Within HSEsol, Nd<sub>3</sub>Cu<sub>3</sub>Sb<sub>4</sub> (I-43d) (remark: 4f levels left out) is found to have a calculated least direct gap of 0.55 eV.